Relaxed structures from a DFT study of interstitial H near the interface of amorphous Al2O3 on bixbyite In2O3(001)

They can include metastable forms and reference structures, such as a clean host or a free molecule. Learned potentials proposed many of the starting structures, and made any amorphous part.

A periodic cell (Al44HIn48O138, charge +1), relaxed in r2SCAN:
231
Lattice="10.1571 0 0 0 10.1571 0 0 0 26.5713" pbc="T T T"
O 4.579 2.366 0.015
O 9.614 3.177 0.002
O 6.731 4.226 0.025
O 1.932 4.54 0.209
O 3.874 9.444 0.311
H 4.805 2.892 0.816
In 2.603 7.689 0.925
In 7.888 2.689 1.118
In 0.069 4.958 1.058
In 7.583 7.736 1.15
In 0.162 9.78 1.093
In 5.3 0.523 1.216
In 2.594 2.802 1.208
In 5.294 5.474 1.192
O 9.32 1.226 2.097
O 4.243 3.985 2.15
O 1.168 6.431 2.133
O 6.289 9.084 2.137
O 3.965 6.772 2.314
O 1.712 9.142 2.386
O 3.628 1.345 2.451
O 8.736 4.13 2.474
O 6.751 6.322 2.507
O 9.045 8.642 2.48
O 6.484 1.742 2.593
O 1.352 3.657 2.675
In 7.809 0.124 3.334
In 2.644 5.251 3.318
In 4.909 2.674 3.746
In 9.961 2.682 3.694
In 5.502 7.749 3.675
In 0.468 7.755 3.666
In 2.652 0.155 3.953
In 7.774 5.225 4.051
O 3.985 8.727 4.733
O 1.346 1.708 4.808
O 6.432 3.676 4.816
O 9.088 6.808 4.797
O 6.774 9.191 4.846
O 8.729 1.277 4.863
O 3.654 4.139 4.863
O 1.72 6.36 4.876
O 4.085 1.331 5.225
O 6.31 6.44 5.228
O 1.242 9.122 5.189
O 9.196 4.038 5.255
In 0.15 0.503 6.222
In 2.678 2.71 6.211
In 7.767 2.706 6.236
In 5.214 4.904 6.236
In 0.144 5.592 6.23
In 2.662 7.79 6.216
In 7.746 7.785 6.214
In 5.217 9.976 6.201
O 6.321 1.374 7.169
O 1.268 4.057 7.194
O 4.093 6.45 7.186
O 9.178 9.129 7.167
O 3.635 9.222 7.529
O 1.716 1.292 7.567
O 9.114 1.74 7.635
O 4.02 3.668 7.646
O 6.794 4.141 7.555
O 8.726 6.373 7.551
O 1.331 6.829 7.642
O 6.403 8.763 7.614
In 7.747 0.179 8.4
In 2.682 5.257 8.432
In 4.861 7.809 8.75
In 0.497 2.719 8.762
In 5.57 2.724 8.777
In 9.949 7.803 8.764
In 2.679 0.187 9.102
In 7.766 5.267 9.097
O 6.418 6.851 9.836
O 6.795 1.307 9.933
O 4.013 1.761 9.927
O 9.12 3.689 9.867
O 1.331 8.781 9.882
O 8.723 9.235 9.932
O 1.715 4.147 9.98
O 3.636 6.402 9.96
O 1.254 1.387 10.349
O 6.366 4.089 10.306
O 9.196 6.457 10.331
O 4.091 9.177 10.307
In 5.197 0.559 11.32
In 2.679 2.709 11.348
In 7.795 2.74 11.278
In 0.147 4.907 11.306
In 5.257 5.639 11.287
In 2.684 7.847 11.297
In 7.729 7.818 11.282
In 0.12 10.022 11.302
O 4.138 4.069 12.176
O 6.285 9.164 12.229
O 1.243 6.459 12.34
O 9.191 1.403 12.378
O 6.427 1.846 12.62
O 6.811 6.394 12.615
O 9.098 8.794 12.645
O 8.768 4.149 12.654
O 4.033 6.912 12.686
O 1.687 9.224 12.658
O 3.627 1.345 12.849
O 1.374 3.682 12.768
In 7.68 0.17 13.421
In 2.743 5.307 13.395
In 4.94 2.792 13.835
In 0.409 7.772 13.798
In 9.999 2.768 13.933
In 5.515 7.788 13.931
In 7.896 5.35 14.166
In 2.556 0.111 14.275
O 3.909 4.353 14.836
O 8.944 7.017 14.901
O 6.98 9.007 14.874
O 4.157 9.104 15.011
O 1.082 1.466 15.11
O 6.743 3.617 15.067
O 8.694 1.163 15.201
O 5.812 1.31 15.182
O 2.12 6.324 15.247
O 6.135 6.206 15.271
O 9.379 4.203 15.377
O 1.114 8.951 15.438
Al 7.272 2.049 15.784
Al 7.997 8.117 15.932
Al 4.778 0.226 16.066
Al 10.144 0.219 16.103
Al 6.004 4.763 16.224
O 3.357 1.238 16.323
Al 3.103 5.005 16.298
O 1.658 3.94 16.469
Al 1.72 7.388 16.649
Al 1.917 2.146 16.766
Al 0.098 4.824 16.762
O 9.129 9.098 16.92
O 4.648 4.117 17.165
O 0.19 6.553 17.258
O 7.045 7.663 17.344
O 7.465 4.907 17.366
O 5.648 10.014 17.524
O 0.616 1.13 17.554
O 7.344 2.118 17.555
O 3.05 6.279 17.591
O 1.443 8.604 17.984
Al 9.846 8.142 18.33
Al 8.022 3.538 18.412
O 9.797 4.002 18.384
Al 7.46 6.337 18.371
O 2.43 2.82 18.543
Al 5.874 8.458 18.464
Al 4.154 3.236 18.596
Al 6.549 0.884 18.705
O 4.198 8.241 18.953
O 5.947 6.51 19.229
Al 0.738 0.715 19.284
Al 3.812 6.432 19.286
Al 2.585 8.77 19.283
O 5.019 1.843 19.408
O 8.763 6.975 19.426
Al 1.096 3.596 19.472
O 6.833 9.434 19.571
O 9.736 9.521 19.633
O 6.911 3.941 19.707
O 4.205 4.59 19.717
O 2.437 0.284 19.802
O 7.697 1.457 20.046
O 2.194 7.263 20.094
O 0.283 2.182 20.211
O 1.821 4.714 20.649
Al 5.895 5.29 20.587
Al 8.217 9.873 20.663
Al 3.95 1.022 20.768
Al 6.496 2.571 20.924
O 4.382 6.361 21.192
Al 8.49 6.839 21.229
Al 1.538 6.32 21.409
Al 3.631 4.235 21.503
Al 9.329 2.294 21.634
O 3.106 2.425 21.564
O 7.231 5.746 21.723
O 5.54 1.225 21.785
O 5.451 3.946 21.786
O 7.848 8.412 21.809
O 3.761 9.5 21.806
O 9.988 6.175 21.933
O 9.148 0.557 22.044
O 7.819 3.032 22.044
Al 3.987 7.723 22.219
O 0.226 3.41 22.585
O 2.343 7.272 22.725
Al 1.904 2.836 22.931
O 1.464 0.969 22.969
Al 6.961 4.282 23.015
O 2.842 4.466 23.103
Al 2.939 0.061 23.169
Al 10.147 0.04 23.397
Al 9.943 4.995 23.352
Al 6.931 8.282 23.369
Al 5.691 1.169 23.539
O 5.21 7.701 23.529
O 0.061 8.519 23.914
O 6.857 9.996 24.024
O 6.231 2.71 24.115
O 8.421 4.704 24.119
O 4.059 0.925 24.272
O 6.059 5.25 24.261
O 7.91 7.314 24.442
Al 1.702 7.605 24.43
O 0.872 5.848 24.494
O 2.455 9.248 24.505
O 1.698 3.036 24.705
O 9.492 0.998 24.798
Al 4.829 6.443 24.925
Al 2.396 4.793 25.041
Al 7.497 5.714 25.347
Al 7.918 0.323 25.389
Al 5.507 3.627 25.388
O 3.111 6.865 25.371
Al 9.416 7.751 25.387
Al 0.455 2.188 25.583
O 4.169 4.742 25.612
Al 3.058 0.227 25.699
O 6.026 6.817 26.286
O 0.86 8.091 26.294
O 8.586 9.111 26.308
O 1.637 1.104 26.515
O 8.819 6.334 26.546
O 6.985 1.153 26.551

A periodic cell (Al44HIn48O138, net moment 1 μB), relaxed in r2SCAN:
231
Lattice="10.1571 0 0 0 10.1571 0 0 0 26.5713" pbc="T T T"
O 6.459 4 0.165
O 2.002 4.536 0.254
O 3.898 9.464 0.316
In 2.682 7.77 0.939
In 8.013 2.711 0.982
In 0.236 9.829 1.036
In 0.124 4.997 1.06
In 7.601 7.772 1.11
In 5.283 0.562 1.21
In 2.717 2.799 1.235
In 5.34 5.473 1.248
H 5.879 2.868 1.89
O 9.259 1.225 2.075
O 1.229 6.453 2.129
O 4.215 4.047 2.247
O 6.384 9.216 2.167
O 4.02 6.822 2.325
O 6.324 2.145 2.384
O 8.755 4.151 2.428
O 9.121 8.608 2.425
O 1.727 9.18 2.395
O 6.792 6.39 2.507
O 3.687 1.336 2.565
O 1.375 3.638 2.665
In 2.652 5.266 3.324
In 7.97 10.141 3.38
In 9.964 2.7 3.681
In 0.497 7.745 3.664
In 5.513 7.781 3.687
In 4.773 2.711 3.9
In 2.637 0.155 4.002
In 7.771 5.224 4.038
O 8.706 1.285 4.84
O 1.316 1.714 4.835
O 6.4 3.668 4.828
O 9.086 6.815 4.793
O 3.991 8.738 4.767
O 1.716 6.362 4.887
O 6.788 9.187 4.866
O 3.59 4.171 4.954
O 9.173 4.037 5.24
O 6.303 6.43 5.225
O 1.226 9.117 5.206
O 4.032 1.329 5.335
In 0.13 0.497 6.241
In 7.744 2.707 6.244
In 0.129 5.589 6.231
In 2.652 7.786 6.239
In 7.736 7.76 6.237
In 5.204 9.963 6.241
In 2.624 2.713 6.285
In 5.201 4.921 6.277
O 6.309 1.367 7.189
O 1.218 4.054 7.232
O 4.078 6.454 7.216
O 9.162 9.119 7.184
O 1.676 1.275 7.606
O 9.086 1.734 7.634
O 6.774 4.133 7.569
O 8.713 6.353 7.564
O 6.39 8.747 7.635
O 3.616 9.213 7.563
O 3.994 3.674 7.693
O 1.315 6.822 7.655
In 7.731 0.168 8.418
In 2.652 5.253 8.461
In 0.462 2.7 8.793
In 5.544 2.707 8.796
In 4.843 7.799 8.779
In 9.932 7.788 8.779
In 2.655 0.167 9.13
In 7.749 5.25 9.112
O 3.991 1.735 9.944
O 9.088 3.666 9.884
O 6.399 6.83 9.851
O 1.31 8.759 9.908
O 8.703 9.219 9.949
O 6.77 1.284 9.955
O 1.689 4.128 10.002
O 3.614 6.386 9.984
O 6.347 4.067 10.319
O 9.175 6.44 10.345
O 4.07 9.155 10.338
O 1.228 1.367 10.376
In 5.175 0.535 11.343
In 7.764 2.714 11.296
In 0.12 4.885 11.318
In 5.232 5.611 11.296
In 2.663 7.824 11.32
In 7.709 7.799 11.293
In 0.099 9.999 11.323
In 2.66 2.684 11.363
O 4.124 4.035 12.18
O 6.265 9.137 12.251
O 9.16 1.375 12.393
O 1.216 6.433 12.353
O 6.788 6.372 12.621
O 6.406 1.818 12.652
O 8.737 4.122 12.653
O 4.014 6.88 12.701
O 9.077 8.771 12.66
O 1.665 9.195 12.68
O 1.342 3.653 12.77
O 3.61 1.306 12.861
In 7.657 0.136 13.444
In 2.719 5.273 13.386
In 0.387 7.745 13.811
In 4.911 2.744 13.869
In 9.977 2.732 13.93
In 5.503 7.752 13.943
In 7.863 5.321 14.16
In 2.559 0.065 14.294
O 3.812 4.257 14.82
O 8.91 6.992 14.892
O 6.966 8.973 14.905
O 4.148 9.038 15.023
O 1.062 1.419 15.094
O 6.714 3.58 15.094
O 8.679 1.133 15.216
O 5.797 1.247 15.216
O 2.125 6.294 15.248
O 9.338 4.176 15.348
O 6.096 6.158 15.27
O 1.103 8.907 15.46
Al 7.249 2.009 15.791
Al 7.997 8.089 15.961
Al 4.778 0.137 16.1
Al 10.135 0.187 16.103
O 3.346 1.169 16.281
Al 6.029 4.749 16.264
Al 3.056 4.944 16.285
O 1.603 3.881 16.433
Al 1.917 2.098 16.727
Al 0.061 4.793 16.724
Al 1.682 7.331 16.657
O 9.137 9.075 16.939
O 4.634 4.099 17.124
O 0.126 6.523 17.21
O 7.468 4.883 17.397
O 7.069 7.61 17.368
O 0.631 1.091 17.541
O 7.309 2.067 17.559
O 2.869 6.142 17.634
O 5.582 9.898 17.593
O 1.478 8.52 18.027
O 9.771 3.949 18.323
Al 8.01 3.48 18.41
Al 7.603 6.326 18.403
Al 9.881 8.137 18.361
O 2.46 2.776 18.475
Al 4.178 3.2 18.556
Al 5.867 8.302 18.581
Al 6.528 0.816 18.712
O 4.159 8.002 18.991
Al 0.774 0.711 19.273
Al 1.104 3.595 19.347
O 5.03 1.82 19.379
Al 3.382 6.23 19.385
O 6.224 6.598 19.408
Al 2.613 8.723 19.353
O 8.915 6.955 19.451
O 6.832 9.412 19.604
O 9.761 9.537 19.616
O 6.949 3.914 19.725
O 4.301 4.567 19.655
O 2.476 0.275 19.767
O 7.739 1.45 20.037
O 0.322 2.199 20.175
O 1.89 4.878 20.257
O 2.125 7.327 20.298
Al 5.961 5.315 20.593
Al 8.254 9.838 20.652
Al 3.955 1.02 20.76
Al 6.51 2.568 20.909
O 4.308 6.262 21.215
Al 8.583 6.785 21.248
Al 3.711 4.254 21.415
O 3.128 2.484 21.506
Al 9.281 2.271 21.558
Al 1.676 6.168 21.628
O 5.558 1.228 21.729
O 7.325 5.681 21.739
O 5.468 3.948 21.791
O 7.918 8.375 21.788
O 3.766 9.501 21.763
O 9.186 0.541 22.014
O 10.067 6.117 21.998
O 7.778 2.951 22.105
Al 4.006 7.725 22.179
O 0.169 3.383 22.519
O 2.517 4.685 22.692
Al 1.859 2.863 22.797
O 1.516 0.976 22.93
O 2.418 7.357 22.852
Al 6.956 4.245 23.074
Al 2.961 0.004 23.186
Al 6.959 8.304 23.319
Al 0.032 0.074 23.379
Al 9.974 4.957 23.394
Al 5.756 1.198 23.469
O 5.239 7.746 23.476
O 0.135 8.572 23.935
O 6.922 10.028 23.965
O 4.136 0.925 24.116
O 6.191 2.736 24.168
O 8.449 4.679 24.164
O 6.147 5.4 24.166
O 7.972 7.395 24.413
Al 1.781 7.71 24.525
O 1.737 3.136 24.584
O 0.876 5.869 24.553
O 2.513 9.361 24.64
O 9.525 1.053 24.769
Al 4.851 6.376 24.871
Al 2.358 4.873 25.129
Al 7.519 5.83 25.229
O 4.138 4.602 25.293
Al 7.953 0.347 25.352
O 3.16 6.823 25.43
Al 9.476 7.775 25.374
Al 0.538 2.236 25.524
Al 5.282 3.283 25.565
Al 3.25 0.476 25.729
O 6.047 6.757 26.274
O 0.9 8.071 26.302
O 8.634 9.147 26.289
O 4.24 2.014 26.428
O 1.626 1.166 26.515
O 6.985 1.169 26.509
O 9.693 3.259 26.488
O 8.811 6.348 26.518

A periodic cell (Al44HIn48O138, net moment 1 μB), relaxed in r2SCAN:
231
Lattice="10.1571 0 0 0 10.1571 0 0 0 26.5713" pbc="T T T"
O 9.638 3.233 -0.002
O 6.668 4.242 0.027
O 8.816 6.353 0.001
O 1.959 4.528 0.275
O 3.9 9.522 0.323
H 4.8 2.958 0.8
In 2.651 7.752 0.963
In 7.902 2.718 1.104
In 0.079 4.987 1.122
In 0.172 9.811 1.094
In 5.335 0.57 1.226
In 7.607 7.783 1.157
In 2.594 2.793 1.28
In 5.376 5.52 1.292
O 9.335 1.262 2.085
O 4.264 4.018 2.15
O 1.203 6.47 2.144
O 6.307 9.115 2.144
O 4.003 6.811 2.358
O 1.734 9.19 2.383
O 3.661 1.368 2.473
O 8.732 4.149 2.482
O 6.817 6.379 2.543
O 9.069 8.676 2.484
O 6.51 1.779 2.591
O 1.353 3.698 2.711
In 7.826 0.151 3.347
In 2.671 5.288 3.345
In 9.967 2.697 3.715
In 0.481 7.782 3.681
In 5.526 7.79 3.712
In 4.934 2.697 3.765
In 2.672 0.175 3.979
In 7.798 5.244 4.086
O 1.359 1.722 4.817
O 6.451 3.695 4.832
O 9.106 6.83 4.814
O 3.994 8.752 4.762
O 8.743 1.292 4.876
O 3.673 4.155 4.874
O 1.728 6.381 4.894
O 6.792 9.218 4.865
O 4.104 1.354 5.243
O 6.324 6.457 5.248
O 1.253 9.136 5.2
O 9.21 4.051 5.271
In 0.16 0.51 6.236
In 2.688 2.722 6.224
In 0.158 5.604 6.246
In 2.67 7.804 6.236
In 7.759 7.8 6.234
In 5.224 9.993 6.225
In 7.776 2.716 6.255
In 5.224 4.92 6.254
O 6.331 1.384 7.193
O 1.274 4.062 7.207
O 4.099 6.46 7.203
O 9.191 9.135 7.19
O 1.724 1.298 7.58
O 9.118 1.741 7.65
O 6.797 4.145 7.57
O 8.733 6.374 7.566
O 6.411 8.771 7.635
O 3.643 9.231 7.552
O 4.025 3.677 7.663
O 1.341 6.836 7.663
In 7.755 0.182 8.418
In 2.685 5.258 8.445
In 0.502 2.718 8.771
In 5.566 2.72 8.79
In 4.866 7.81 8.764
In 9.951 7.799 8.78
In 2.676 0.182 9.117
In 7.77 5.262 9.107
O 6.417 6.84 9.848
O 4.013 1.75 9.94
O 9.116 3.676 9.877
O 1.329 8.774 9.903
O 6.789 1.294 9.956
O 1.717 4.14 9.994
O 3.637 6.395 9.975
O 8.72 9.229 9.952
O 6.367 4.077 10.318
O 9.192 6.45 10.348
O 4.088 9.165 10.329
O 1.248 1.378 10.365
In 5.194 0.544 11.335
In 7.785 2.722 11.288
In 0.138 4.89 11.308
In 5.248 5.619 11.288
In 2.68 7.832 11.308
In 7.723 7.807 11.289
In 0.117 10.01 11.316
In 2.677 2.692 11.356
O 4.141 4.043 12.182
O 1.233 6.439 12.345
O 6.277 9.143 12.25
O 9.177 1.381 12.393
O 8.752 4.129 12.649
O 6.798 6.38 12.619
O 6.424 1.825 12.652
O 4.024 6.887 12.697
O 9.089 8.781 12.66
O 1.676 9.197 12.678
O 1.358 3.658 12.767
O 3.623 1.311 12.859
In 7.67 0.141 13.442
In 2.733 5.279 13.381
In 0.393 7.744 13.801
In 4.922 2.748 13.863
In 9.989 2.737 13.923
In 5.514 7.759 13.935
In 7.868 5.323 14.154
In 2.568 0.066 14.287
O 3.824 4.267 14.826
O 8.916 6.993 14.891
O 6.971 8.978 14.907
O 4.152 9.037 15.023
O 1.068 1.416 15.092
O 6.716 3.58 15.097
O 8.683 1.133 15.221
O 5.799 1.248 15.22
O 2.107 6.284 15.245
O 9.338 4.174 15.344
O 6.104 6.165 15.268
O 1.105 8.901 15.461
Al 7.252 2.008 15.794
Al 7.996 8.085 15.96
Al 4.784 0.134 16.1
Al 10.135 0.181 16.099
O 3.352 1.164 16.287
Al 6.016 4.751 16.255
Al 3.047 4.943 16.283
O 1.6 3.876 16.445
Al 1.668 7.333 16.648
Al 1.92 2.088 16.724
Al 0.054 4.792 16.72
O 9.135 9.071 16.941
O 4.631 4.098 17.134
O 0.115 6.521 17.217
O 7.452 4.885 17.396
O 7.067 7.612 17.373
O 0.637 1.077 17.538
O 7.303 2.06 17.567
O 2.86 6.146 17.624
O 5.577 9.896 17.603
O 1.47 8.517 18.03
O 9.75 3.938 18.31
Al 7.989 3.486 18.405
Al 7.599 6.324 18.404
Al 9.872 8.131 18.364
O 2.462 2.756 18.477
Al 4.176 3.188 18.558
Al 5.86 8.293 18.587
Al 6.531 0.804 18.719
O 4.155 7.986 18.993
Al 0.777 0.692 19.267
Al 1.089 3.586 19.317
Al 2.616 8.713 19.341
O 5.036 1.815 19.409
Al 3.332 6.199 19.384
O 6.229 6.594 19.42
O 8.905 6.951 19.464
O 6.823 9.4 19.617
O 9.752 9.529 19.624
O 6.928 3.907 19.728
O 4.28 4.549 19.668
O 2.482 0.26 19.782
O 7.727 1.434 20.058
O 0.322 2.183 20.154
O 1.848 4.917 20.175
O 2.126 7.343 20.316
Al 5.942 5.312 20.593
Al 8.244 9.822 20.669
Al 3.954 1.012 20.768
Al 6.487 2.554 20.923
O 4.298 6.247 21.221
Al 8.565 6.784 21.259
Al 3.72 4.24 21.431
Al 9.264 2.256 21.519
O 3.122 2.468 21.528
Al 1.65 6.151 21.604
O 5.529 1.225 21.785
O 5.465 3.946 21.804
O 7.294 5.691 21.771
O 7.9 8.366 21.819
O 3.769 9.505 21.812
O 9.178 0.535 22.02
O 10.048 6.114 21.998
O 7.785 2.969 22.067
Al 3.972 7.706 22.189
O 0.137 3.39 22.465
O 2.454 4.673 22.616
Al 1.811 2.882 22.778
O 2.398 7.306 22.86
O 1.493 1.002 22.954
Al 7.008 4.259 23.041
Al 2.955 0.065 23.186
Al 0.013 0.072 23.394
Al 9.973 4.945 23.388
Al 6.955 8.264 23.364
Al 5.722 1.178 23.535
O 5.226 7.681 23.489
O 0.076 8.56 23.936
O 6.884 9.995 24.007
O 6.25 2.715 24.125
O 8.459 4.664 24.17
O 4.088 0.955 24.258
O 6.115 5.261 24.276
O 7.924 7.31 24.459
Al 1.726 7.675 24.514
O 1.619 3.209 24.559
O 0.85 5.896 24.561
O 2.46 9.318 24.562
O 9.514 1.049 24.786
Al 4.809 6.426 24.887
O 4.036 4.686 25.155
Al 2.277 4.879 25.16
Al 5.457 3.659 25.341
Al 7.941 0.352 25.374
Al 7.511 5.713 25.366
Al 9.429 7.762 25.391
Al 0.477 2.272 25.541
O 3.122 6.899 25.498
Al 3.106 0.317 25.709
O 5.979 6.796 26.286
O 0.865 8.118 26.312
O 8.595 9.137 26.296
O 1.692 1.23 26.456
O 6.997 1.182 26.531
O 4.558 2.448 26.564

A periodic cell (Al44HIn48O138, charge -1), relaxed in r2SCAN:
231
Lattice="10.1571 0 0 0 10.1571 0 0 0 26.5713" pbc="T T T"
O 6.991 1.169 0.044
O 9.661 3.193 0.035
O 6.788 4.307 0.004
O 8.841 6.357 0.023
O 2.037 4.558 0.223
In 2.499 7.619 1.022
In 0.21 9.901 1.014
In 7.87 2.764 1.078
In 0.097 4.922 1.065
In 5.3 0.616 1.208
In 2.79 2.81 1.196
In 5.325 5.467 1.211
In 7.611 7.791 1.168
O 9.328 1.257 2.1
O 1.133 6.396 2.178
O 6.273 9.148 2.168
O 4.237 4.027 2.339
O 3.951 6.798 2.367
O 1.732 9.17 2.357
O 3.678 1.262 2.541
O 8.756 4.138 2.501
O 6.761 6.347 2.534
O 9.074 8.697 2.484
O 6.517 1.8 2.628
O 1.402 3.613 2.631
In 7.805 0.159 3.314
In 2.671 5.204 3.361
In 9.988 2.674 3.663
In 0.441 7.77 3.662
In 5.505 7.766 3.668
In 4.922 2.65 3.792
In 2.662 0.138 3.99
In 7.767 5.216 4.055
O 1.349 1.698 4.831
O 9.087 6.8 4.809
O 3.992 8.712 4.777
O 8.742 1.272 4.871
O 6.436 3.675 4.86
O 1.711 6.351 4.881
O 6.789 9.194 4.866
O 3.637 4.123 4.972
O 6.301 6.435 5.25
O 1.24 9.103 5.193
O 4.089 1.319 5.295
O 9.207 4.024 5.259
In 0.141 0.489 6.217
In 7.778 2.689 6.238
In 0.144 5.572 6.23
In 2.663 7.76 6.223
In 7.742 7.771 6.214
In 5.226 9.95 6.22
In 2.679 2.684 6.253
In 5.216 4.888 6.264
O 6.336 1.348 7.188
O 1.254 4.033 7.22
O 4.086 6.426 7.211
O 9.184 9.105 7.181
O 1.706 1.255 7.589
O 9.111 1.711 7.647
O 6.796 4.11 7.575
O 8.72 6.349 7.56
O 6.404 8.735 7.639
O 3.631 9.188 7.553
O 4.018 3.647 7.706
O 1.327 6.805 7.654
In 7.753 0.147 8.414
In 2.671 5.224 8.45
In 0.493 2.678 8.775
In 5.568 2.682 8.793
In 4.857 7.775 8.765
In 9.938 7.768 8.777
In 2.667 0.14 9.119
In 7.76 5.233 9.105
O 6.788 1.257 9.946
O 4.008 1.701 9.932
O 9.105 3.637 9.868
O 6.41 6.814 9.852
O 1.323 8.736 9.903
O 1.706 4.096 9.989
O 3.628 6.363 9.972
O 8.717 9.193 9.952
O 6.366 4.046 10.314
O 9.177 6.412 10.336
O 4.087 9.128 10.328
O 1.236 1.331 10.367
In 5.193 0.507 11.342
In 7.785 2.684 11.292
In 0.12 4.845 11.305
In 5.245 5.587 11.29
In 2.68 7.802 11.315
In 7.724 7.773 11.309
In 0.116 9.963 11.345
In 2.671 2.643 11.354
O 4.128 4.007 12.154
O 1.226 6.404 12.287
O 6.282 9.112 12.261
O 9.164 1.334 12.4
O 6.414 1.8 12.623
O 8.743 4.093 12.645
O 6.789 6.338 12.623
O 1.336 3.609 12.744
O 4.026 6.849 12.695
O 9.099 8.729 12.673
O 1.687 9.151 12.696
O 3.619 1.268 12.839
In 2.709 5.24 13.34
In 7.652 0.101 13.486
In 0.412 7.667 13.82
In 4.913 2.709 13.859
In 9.994 2.684 13.942
In 5.516 7.707 13.967
In 7.845 5.274 14.169
In 2.596 0.023 14.317
O 3.744 4.183 14.782
O 8.911 6.937 14.882
O 6.994 8.899 14.929
O 4.194 9.009 15.03
O 5.843 1.19 15.126
O 1.079 1.358 15.086
O 6.656 3.58 15.078
O 2.005 6.25 15.141
O 8.685 1.107 15.229
O 9.286 4.101 15.339
O 6.1 6.135 15.304
O 1.127 8.848 15.477
Al 7.248 2.02 15.761
Al 8.006 8.004 16.006
Al 4.859 0.107 16.108
Al 10.155 0.132 16.111
O 3.394 1.123 16.238
Al 3.001 4.86 16.231
Al 6.027 4.731 16.328
O 1.547 3.815 16.448
Al 1.615 7.287 16.603
Al 1.98 2.043 16.762
Al 10.117 4.701 16.757
O 9.168 9.011 16.941
O 4.582 4.095 17.132
O 0.076 6.445 17.195
O 0.712 0.99 17.536
O 7.198 2.16 17.489
O 7.426 4.869 17.467
O 2.81 6.132 17.474
O 7.13 7.568 17.471
O 5.803 9.991 17.547
O 1.453 8.36 18.094
O 9.664 3.8 18.288
Al 9.852 7.998 18.369
O 2.508 2.785 18.494
Al 7.906 3.401 18.565
Al 7.492 6.251 18.57
Al 5.965 8.402 18.621
Al 6.593 0.939 18.705
Al 4.201 3.348 18.704
O 4.262 8.251 18.693
Al 2.919 5.885 19.209
Al 0.837 0.552 19.259
Al 1.005 3.473 19.266
Al 2.745 8.632 19.285
O 5.053 1.9 19.441
O 8.907 6.857 19.526
O 6.226 6.786 19.626
O 9.786 9.407 19.637
O 2.527 0.169 19.716
O 6.755 4.086 19.746
O 4.226 4.819 19.679
O 6.934 9.59 19.664
O 7.84 1.871 19.837
O 1.491 5.019 19.877
O 0.383 2.037 20.114
O 2.452 7.217 20.325
Al 5.785 5.422 20.71
Al 8.354 9.593 20.728
Al 4.027 0.9 20.758
Al 6.404 2.672 20.933
Al 9.166 2.24 21.346
Al 8.59 6.647 21.338
Al 1.656 6.1 21.538
O 5.653 1.187 21.715
O 3.036 1.91 21.82
O 7.319 5.591 21.825
O 3.757 9.491 21.799
O 9.129 0.517 21.942
O 5.417 3.922 21.91
O 4.625 6.303 21.879
O 7.922 8.261 21.866
O 7.73 2.894 22.103
O 10.105 6.094 22.068
O 0.078 3.41 22.199
O 2.412 4.609 22.284
Al 3.982 7.837 22.432
Al 1.735 2.89 22.622
Al 4.131 4.798 22.739
O 2.383 7.25 22.879
Al 2.925 0.383 23.035
Al 7.087 4.219 23.116
O 1.312 1.141 23.277
Al 10.033 0.157 23.436
Al 6.996 8.312 23.43
Al 5.811 1.253 23.482
Al 10.108 4.824 23.465
O 5.223 8.082 23.778
O 0.059 8.655 23.968
O 6.983 10.053 24.001
O 4.193 0.997 24.112
O 6.273 2.747 24.241
O 8.533 4.66 24.191
O 6.09 5.245 24.299
O 1.208 3.54 24.386
O 3.762 4.278 24.398
O 2.619 9.385 24.428
O 7.941 7.304 24.487
Al 1.71 7.829 24.46
O 0.843 6.072 24.627
O 9.371 1.132 24.8
Al 2.286 5.023 25.135
Al 5.366 3.878 25.278
Al 7.515 5.693 25.341
Al 7.912 0.367 25.435
Al 0.439 2.296 25.446
Al 9.465 7.723 25.395
Al 4.696 7.854 25.492
Al 3.303 0.507 25.622
O 3.158 6.9 25.567
O 0.904 8.2 26.307
O 8.625 9.141 26.311
O 1.621 1.208 26.353
O 6.01 7.083 26.425
O 4.186 1.926 26.486
H 4.379 4.665 26.48
O 4.165 9.293 26.525
